{"compound": "VWAs4", "space_group": "Cm", "method": "r2SCAN", "net spin moment [μ_B/atom]": 0.12}